formula	system	theory	remark	result
GaN (wurtzite)	(0001) film, equibiaxial in-plane strain -1%, uniformly polarized single domain	DFT-r2SCAN	not checked against measurements	piezoelectric strain coefficient d33,f of a clamped thin film, normal to the film plane 1.48 pm/V
wurtzite AlN containing 33.3 at.% yttrium relative to total cations	(0001) film, -1% epitaxial strain, one Al32Y16N48 SQS supercell, single-domain state	DFT-PBEsol	the same calculation in r2SCAN+rVV10 missed its lab check	piezoelectric strain coefficient d33,f of a clamped thin film, normal to the film plane 9.08 pm/V
wurtzite AlN containing 41.7 at.% scandium relative to total cations	σ = 0, monodomain, single SQS configuration, Al28Sc20N48	DFT-r2SCAN	functionals disagree widely	film piezoelectric modulus d33,f under substrate clamping, along c 15.28 pm/V
strontium- and hafnium-codoped wurtzite GaN, with 25% and 25% of cation sites occupied, respectively	σ = 0, monodomain, single SQS configuration, Ga24Sr12Hf12N48	DFT (LDA)	the same calculation in r2SCAN+rVV10 missed its lab check	film piezoelectric modulus d33,f under substrate clamping, along c 11.75 pm/V
ZrO2:Ba (Pca2₁, 3.12% cation-site substitution, 1.56% of O sites vacant for charge balance)	(111) thin film under +1% epitaxial strain, equal biaxial, one Zr31BaO63 SQS supercell, single-domain, Cartesian 1 along the longest lattice vector of the polar cell, 3 along +P with fluorite as the zero of polarization	r2SCAN+rVV10	not checked against measurements	piezoelectric strain coefficient d33,f of a clamped thin film, normal to the film plane -2.31 pm/V
polar orthorhombic (Pca21) ZrO2 with Sc on 6.25% of the cation sites and compensating vacancies on 1.56% of the O sites	(111) film at +2% biaxial strain, one quasi-random Zr30Sc2O63 cell, single domain, axis 1 the long one and 3 along the polarization as counted from fluorite	DFT-PBEsol	not checked against measurements	piezoelectric strain coefficient d33,f of a clamped thin film, normal to the film plane 1.52 pm/V
zinc- and titanium-codoped wurtzite GaN, with 16.7% and 16.7% of cation sites occupied, respectively	(0001) film, -2% epitaxial strain, one Ga32Zn8Ti8N48 SQS supercell, single-domain state	DFT (LDA)	the same calculation in r2SCAN+rVV10 missed its lab check	piezoelectric strain coefficient d33,f of a clamped thin film, normal to the film plane 1.75 pm/V
wurtzite AlN containing 16.7 at.% lanthanum relative to total cations	(0001) film, +1% epitaxial strain, one Al40La8N48 SQS supercell, single-domain state	DFT-r2SCAN	the same calculation in r2SCAN+rVV10 missed its lab check	piezoelectric strain coefficient d33,f of a clamped thin film, normal to the film plane 4.34 pm/V
wurtzite Al0.67Sc0.33N containing 16.7 at.% gallium relative to total cations	(0001) film, -3% epitaxial strain, one Al24Sc16Ga8N48 SQS supercell, single-domain state	DFT (LDA)	the same calculation in r2SCAN+rVV10 missed its lab check	piezoelectric strain coefficient d33,f of a clamped thin film, normal to the film plane 4.99 pm/V
wurtzite Al0.75Sc0.25N with La on 16.7% of the cation sites	(0001) film at -3% biaxial strain, one quasi-random Al28Sc12La8N48 cell, single domain	DFT-r2SCAN	the same calculation in r2SCAN+rVV10 missed its lab check	piezoelectric strain coefficient d33,f of a clamped thin film, normal to the film plane 4.37 pm/V
germanium-doped ZrO2 in the polar Pca2_1 phase, Ge on 6.25% of cation sites	(001) thin film under -3% epitaxial strain, equal biaxial, one Zr30Ge2O64 SQS supercell, single-domain, Cartesian 1 along the longest lattice vector of the polar cell, 3 along +P with fluorite as the zero of polarization	DFT-PBEsol	not checked against measurements	piezoelectric strain coefficient d33,f of a clamped thin film, normal to the film plane -2.05 pm/V
Hf0.5Zr0.5O2:Sr (Pca2₁, 3.12% cation-site substitution, 1.56% of O sites vacant for charge balance)	(001) thin film under 0% epitaxial strain, equal biaxial, one Zr16Hf15SrO63 SQS supercell, single-domain, Cartesian 1 along the longest lattice vector of the polar cell, 3 along +P with fluorite as the zero of polarization	DFT-PBEsol	not checked against measurements	piezoelectric strain coefficient d33,f of a clamped thin film, normal to the film plane -3.87 pm/V
calcium- and silicon-codoped wurtzite AlN, with 16.7% and 16.7% of cation sites occupied, respectively	(0001) film, 0% epitaxial strain, one Al32Ca8Si8N48 SQS supercell, single-domain state	DFT-PBEsol	the same calculation in r2SCAN+rVV10 missed its lab check	piezoelectric strain coefficient d33,f of a clamped thin film, normal to the film plane 4.31 pm/V
ZrO2:Bi (Pca2₁, 18.8% cation-site substitution, 4.69% of O sites vacant for charge balance)	σ = 0, Zr26Bi6O61 SQS (one configuration), monodomain, direction 1 = longest axis, direction 3 = +P defined from the fluorite structure	DFT (LDA)	not checked against measurements; a more distorted form of the stress-free polar phase is lower	film piezoelectric modulus d33,f under substrate clamping, along c -4.49 pm/V
zinc- and silicon-codoped wurtzite AlN, with 8.33% and 8.33% of cation sites occupied, respectively	(0001) film, 0% epitaxial strain, one Al40Zn4Si4N48 SQS supercell, single-domain state	DFT-PBEsol	the same calculation in r2SCAN+rVV10 missed its lab check	piezoelectric strain coefficient d33,f of a clamped thin film, normal to the film plane 4.20 pm/V
HfO2:In (Pca2₁, 6.25% cation-site substitution, 1.56% of O sites vacant for charge balance)	(111) thin film under -2% epitaxial strain, equal biaxial, one Hf30In2O63 SQS supercell, single-domain, Cartesian 1 along the longest lattice vector of the polar cell, 3 along +P with fluorite as the zero of polarization	DFT-PBEsol	not checked against measurements	piezoelectric strain coefficient d33,f of a clamped thin film, normal to the film plane -2.66 pm/V
wurtzite AlN containing 27.1 at.% scandium relative to total cations	(0001) film, -1% epitaxial strain, one Al35Sc13N48 SQS supercell, single-domain state	DFT-PBEsol	not checked against measurements	piezoelectric strain coefficient d33,f of a clamped thin film, normal to the film plane 8.24 pm/V
wurtzite GaN containing 16.7 at.% scandium relative to total cations	(0001) film, -2% epitaxial strain, one Ga40Sc8N48 SQS supercell, single-domain state	DFT (LDA)	the same calculation in r2SCAN+rVV10 missed its lab check	piezoelectric strain coefficient d33,f of a clamped thin film, normal to the film plane 2.20 pm/V
wurtzite Al0.75Sc0.25N with Si on 6.25% of the cation sites and compensating vacancies on 2.08% of the cation sites	(0001) film at -2% biaxial strain, one quasi-random Al32Sc12Si3N48 cell, single domain	r2SCAN+rVV10	this method missed its lab check	piezoelectric strain coefficient d33,f of a clamped thin film, normal to the film plane 5.82 pm/V
HfO2:Ba (Pca2₁, 3.12% cation-site substitution, 1.56% of O sites vacant for charge balance)	(001) thin film under -3% epitaxial strain, equal biaxial, one Hf31BaO63 SQS supercell, single-domain, Cartesian 1 along the longest lattice vector of the polar cell, 3 along +P with fluorite as the zero of polarization	r2SCAN+rVV10	not checked against measurements; functionals disagree widely	piezoelectric strain coefficient d33,f of a clamped thin film, normal to the film plane -1.45 pm/V
titanium-doped HfO2 in the polar Pca2_1 phase, Ti on 6.25% of cation sites	(001) thin film under +2% epitaxial strain, equal biaxial, one Hf30Ti2O64 SQS supercell, single-domain, Cartesian 1 along the longest lattice vector of the polar cell, 3 along +P with fluorite as the zero of polarization	DFT-r2SCAN	not checked against measurements	piezoelectric strain coefficient d33,f of a clamped thin film, normal to the film plane -6.45 pm/V
polar orthorhombic (Pca21) ZrO2 with La on 6.25% of the cation sites and Nb on 6.25% of the cation sites	(001) thin film under +2% epitaxial strain, equal biaxial, one Zr28La2Nb2O64 SQS supercell, single-domain, Cartesian 1 along the longest lattice vector of the polar cell, 3 along +P with fluorite as the zero of polarization	r2SCAN+rVV10	not checked against measurements	piezoelectric strain coefficient d33,f of a clamped thin film, normal to the film plane -8.43 pm/V
substoichiometric polar Pca2_1 ZrO2 with uncompensated oxygen vacancies occupying 3.12% of the O sublattice	(111) layer strained -2% along both in-plane axes, Zr32O62 cell, single ferroelectric domain, long axis labeled 1, polarized along axis 3 relative to the fluorite structure	r2SCAN+rVV10	not checked against measurements	piezoelectric strain coefficient d33,f of a clamped thin film, normal to the film plane -3.39 pm/V
wurtzite GaN containing 33.3 at.% lanthanum relative to total cations	(0001) film, +3% epitaxial strain, one Ga32La16N48 SQS supercell, single-domain state	DFT (LDA)	the same calculation in r2SCAN+rVV10 missed its lab check	piezoelectric strain coefficient d33,f of a clamped thin film, normal to the film plane 6.40 pm/V
titanium-doped Hf0.5Zr0.5O2 in the polar Pca2_1 phase, Ti on 12.5% of cation sites	(001) thin film under 0% epitaxial strain, equal biaxial, one Hf14Zr14Ti4O64 SQS supercell, single-domain, Cartesian 1 along the longest lattice vector of the polar cell, 3 along +P with fluorite as the zero of polarization	DFT (LDA)	not checked against measurements	piezoelectric strain coefficient d33,f of a clamped thin film, normal to the film plane -5.03 pm/V
ZrO2:Gd (Pca2₁, 12.5% cation-site substitution, 3.12% of O sites vacant for charge balance)	(001) thin film under 0% epitaxial strain, equal biaxial, one Zr28Gd4O62 SQS supercell, single-domain, Cartesian 1 along the longest lattice vector of the polar cell, 3 along +P with fluorite as the zero of polarization	DFT-r2SCAN	not checked against measurements; a more distorted form of the stress-free polar phase is lower	piezoelectric strain coefficient d33,f of a clamped thin film, normal to the film plane -2.45 pm/V
wurtzite Al0.75Sc0.25N with Ga on 8.33% of the cation sites	(0001) film at -1% biaxial strain, one quasi-random Al32Sc12Ga4N48 cell, single domain	DFT (LDA)	the same calculation in r2SCAN+rVV10 missed its lab check	piezoelectric strain coefficient d33,f of a clamped thin film, normal to the film plane 7.49 pm/V
HfO2:Gd (Pca2₁, 6.25% cation-site substitution, 1.56% of O sites vacant for charge balance)	(111) thin film under -2% epitaxial strain, equal biaxial, one Hf30Gd2O63 SQS supercell, single-domain, Cartesian 1 along the longest lattice vector of the polar cell, 3 along +P with fluorite as the zero of polarization	DFT-r2SCAN	not checked against measurements	piezoelectric strain coefficient d33,f of a clamped thin film, normal to the film plane -3.59 pm/V
wurtzite GaN with Zn on 8.33% of the cation sites and Si on 8.33% of the cation sites	(0001) film at -2% biaxial strain, one quasi-random Ga40Zn4Si4N48 cell, single domain	DFT-r2SCAN	the same calculation in r2SCAN+rVV10 missed its lab check	piezoelectric strain coefficient d33,f of a clamped thin film, normal to the film plane 1.04 pm/V
wurtzite Al0.67Sc0.33N containing 8.33 at.% yttrium relative to total cations	(0001) film, -3% epitaxial strain, one Al28Sc16Y4N48 SQS supercell, single-domain state	DFT-r2SCAN	the same calculation in r2SCAN+rVV10 missed its lab check	piezoelectric strain coefficient d33,f of a clamped thin film, normal to the film plane 6.42 pm/V
substoichiometric polar Pca2_1 HfO2 with uncompensated oxygen vacancies occupying 1.56% of the O sublattice	(111) layer strained -2% along both in-plane axes, Hf32O63 cell, single ferroelectric domain, long axis labeled 1, polarized along axis 3 relative to the fluorite structure	DFT-r2SCAN	not checked against measurements	piezoelectric strain coefficient d33,f of a clamped thin film, normal to the film plane -2.51 pm/V
ZnO (wurtzite)	(0001) film, equibiaxial in-plane strain -2%, uniformly polarized single domain	DFT-PBEsol	not checked against measurements; may be wrong, to judge by measurements	piezoelectric strain coefficient d33,f of a clamped thin film, normal to the film plane 4.02 pm/V